Computed values

r2SCAN + T-matrix and Boltzmann transport gives the O interstitial (O_i) in zinc blende AlP (charge -2, no free-carrier scattering, 1e20 defects/cm³, 300 K, relaxation-time approximation) (remark: this method missed its lab check on dopants that give free carriers; the defect's scattering is probably a little low) a phonon frequency at 50% cumulative lattice thermal conductivity of 2.1 THz and a phonon mean free path (MFP) at which cumulative κ reaches 50% of the total of 380 nm.

rev-vdW-DF2 gives rhombohedral ZrBr2 (zirconium bromide) in R-3, no. 148 (remark: has imaginary modes; open d shells are described poorly without a U; only collinear orders in a small cell were searched) a M_tot per f.u. of 0.33 μ_B and a maximum local magnetic moment of 0.30 μ_B.

HISS gives a Ge–H defect pair (Ge_Si–H_i) in diamond cubic Si (net spin 0 μB at charge +1 and 1 μB at charge 0) (remark: one charge is never the lowest (negative U); this method missed its lab check) a trap level Et − Ev (+/0) of 1.22 eV and a trap depth Ec − Et (+/0) of 0.20 eV.

r2SCAN+rVV10 predicts that the reaction H2O(g) → O(surface) + H2(g) on Al(110) slab, initially bare, with O surface coverage of 26.7 atoms per square nanometre (0.90 nm² cell) (remark: this method missed its lab check; a rebuilt layer, which a real surface needn't reach) has an average reaction energy from zero to this coverage of -2.69 eV.

PW6B95-D3(BJ)//ωB97X-D3(BJ) predicts that the reactant complex of the gas-phase reaction Hf(CH3O)(MeCp)2(CH3) + SiH3NHSiH3 → Hf(N(SiH3)2)(CH3O)(MeCp)(CH3) + MeCpH (singlet; second reactant: a molecular model of an imide bridge; surface modeled: silicon nitride; MeCpH: 1-methylcyclopentadiene) (remark: not checked against measurements) has a relative enthalpy ΔH at 298 K (isolated reactants taken as zero) of -32.8 kJ/mol.

r²SCAN predicts that an O atom (neighbours Zn at 1.96 Å (which has 5 O), In at 2.11 Å (6 O), In at 2.13 Å (3 O); 3.06 Å from the defect) at an O vacancy holding one H (charge -1; as H on metal; the missing O was bonded to 3 In and 1 Zn; nearest metals In at 1.7 Å, In at 2.0 Å, In at 2.3 Å, In at 3.5 Å and In at 3.9 Å) in In-Ga-Zn oxide (amorphous, 10:1:1 metal atomic ratio) (remark: such values missed their lab check; a learned potential made the glass; it may ionize in a larger cell; metals trap two of the electrons, and in HSE06 such forms are almost never as stable as charge +1) has a ¹⁷O QCC (C_Q) of 4.60 MHz and an EFG tensor asymmetry of 0.84.

r2SCAN+rVV10 predicts that the reaction Si-O + HBr → Si-Br + H-O of one molecule with one Si-O bond in p-OSG (SiCOH) with 2 CH3 per 3 Si (cell composition Si27C18O45H54) (at one 1.62 Å bond picked as typical, with the attacked Si bonded to 3 O and 1 C, and the leaving O to 2 Si at an angle of 141° to the bond) (remark: barely checked against measurements; the glass is a bond-switching model; probably about 0.2 eV too low, to judge by coupled cluster on molecules) has a transition state energy ETS (referenced to the free gas and pristine glass) of 1.09 eV and a barrier to reaction from the molecule's energetically most favourable state beside the bond of 1.43 eV.

r²SCAN gives Mg at the Σ9 (114)[1-10] symmetric tilt grain boundary in bcc Mo (1.19 solute atoms per nm²) (remark: this method missed its lab check) a segregation energy at the most favorable segregation site, referenced to the lowest-energy bulk Mo site (negative means segregation is favorable) of -1.10 eV.

RPBE//rev-vdW-DF2 predicts that the reaction Cu(acac)2* → Cu(acac)* + acac* on Al-terminated θ-CuAl2(001) precovered with 1.1 acac per nm² (1.83 nm² cell, acac: acetylacetonate) (remark: the barrier may be far too high, as the path may not begin at the reactant's lowest pose; the surface itself rearranges; the clean surface's value is doubtful; it binds differently on the clean surface) has a change in transition-state energy from the clean surface, with both energies relative to the gas of 0.95 eV.

r²SCAN gives the Al vacancy (V_Al) in monoclinic intermetallic Al8Mo3 in C2/m, no. 12 (the 4i Al site whose nearest neighbor is Mo at 2.55 Å, cell with β = 101°) a relaxation volume in a 220-site supercell of -6.3 Å³ and a separation between the vacancy center and the closest molybdenum atom of 2.59 Å.

ωB97M-V//ωB97X-D3(BJ) predicts that the gas-phase dissociation Si(vinyl)3 → Si(vinyl)2 + C2H3 (remark: not checked against measurements) has a BDE(0 K) of 2.85 eV.

TASK on r2SCAN geometries predicts that GaN (P63mc) with Be on 6.25% of the Ga sites (2.7×10²¹ cm⁻³) (periodic array of neutral dopants, at the undoped r2SCAN lattice, no spin-orbit coupling) (remark: not checked against measurements) has a M_rms·V_cell for dopant scattering of holes (q = 0.61 Å⁻¹, states 0.17 eV from Ev) of 21 eV Å³.

PBE0-D3(BJ)//ωB97X-D3(BJ) predicts that the gas-phase ion-pair formation e⁻ + IrCp(CO)(SMe2) → IrCp(SMe2)⁻ + CO⁺ + e⁻ (remark: not checked against measurements) has a thermodynamic threshold energy at 0 K of 16.49 eV.

rev-vdW-DF2 gives O3 adsorbed on Ru(0001) precovered with 0.6 cymene per nm² (1.59 nm² cell, cymene: p-cymene) (remark: includes a transfer of charge that depends on the cell, and is probably overstated; an adsorbed state may be short-lived; only a state on top of the layer, and a chemisorbed one may have been missed; it may split as it lands) a d_max(O-O) within the adsorbate of 1.32 Å.

r²SCAN predicts that charge-compensated Al/Sc co-doped polar orthorhombic ZrO2 (Pca2_1) with Al on 6.25% and Sc on 6.25% of cation sites and vacancies on 3.12% of O sites (stress-free, one quasi-random Zr28Al2Sc2O62 cell) (remark: the polar phase is strongly distorted; a more distorted form of the stress-free polar phase is lower; linear only in small fields) has an average clamped static dielectric constant of 32.1, a static dielectric tensor component ε11 at fixed strain, with 1 along the long axis a of 20.8, a static relative permittivity εr along the b axis at constant strain of 28.8 and a polar-axis (c) static dielectric constant, strain-clamped of 46.7.

PBE0-D3(BJ) gives gaseous SbH2(NMe2) a μ of 0.46 D, a HOMO energy level of -6.32 eV, a calculated energy difference between the LUMO and the HOMO of 5.61 eV, a zero-point correction of 250.1 kJ/mol, a standard molar entropy at 298 K of 345 J/(mol K) and a harmonic vibrational frequency of the most intense IR band of 1869 1/cm.